Simulation summary

r2SCAN+rVV10 run on dried non-crystalline SiO2 with strained, surface-exposed Si and free OH at an areal density of 1.4 nm⁻², O atom (in CH3O; bonded to C, and to Si of the surface; accepting an H bond from O) of reacted Hf(OMe)4 (split into C3H9HfO3 (on O and Si) and CH3O (on Si)), adsorption density 0.69 nm⁻² (remark: one small patch, and a learned potential made the glass; the surface is metastable, as it has a lower form; other products may be lower) finished: O–C bond length = 1.44 Å, distance from adsorbate O to the bonded surface Si atom = 1.63 Å, H···A hydrogen-bond length (accepted from O) = 1.97 Å, vertical distance above the highest heavy atom of the adsorbate-free surface = -0.4 Å
r2SCAN+rVV10 run on Al2O3 (amorphous, 7.2 surface OH per nm²), O atom (in CO2; bonded to C; accepting 2 H bonds from O) of reacted CO2 (turned into CHO3 (with OH from the slab, on Al)), adsorption density 0.90 nm⁻² (remark: one small patch, and a learned potential made the glass; the surface is metastable, as it has a lower form; other products may be lower) finished: O–C bond length = 1.24 Å, shortest d(H···A) of the accepted O–H···A hydrogen bonds = 1.58 Å, vertical distance above the highest heavy atom of the adsorbate-free surface = 0.3 Å
r2SCAN+rVV10 run on bare C54-TiSi2(001), O atom (bonded to C, and to Si and Ti of the surface) of intact adsorbed HCOOH, coverage 0.64 per nm² (remark: the thin slab distorts; the surface is metastable, as it has a lower form) finished: O–C bond length = 1.41 Å, distance from adsorbate O to the bonded surface Si atom = 1.84 Å, distance from adsorbate O to the bonded surface Ti atom = 2.29 Å, vertical distance above the highest heavy atom of the adsorbate-free surface = 1.5 Å
r2SCAN+rVV10 run on adsorbate-free W(110), O atom (bonded to C, and to W of the surface; accepting an H bond from O) of intact adsorbed hexafluoroacetylacetone (enol), adsorption density 0.88 nm⁻² finished: O–C bond length = 1.41 Å, distance from adsorbate O to the bonded surface W atom = 2.00 Å, H···A hydrogen-bond length (accepted from O) = 1.59 Å, vertical distance above the highest heavy atom of the adsorbate-free surface = 2.1 Å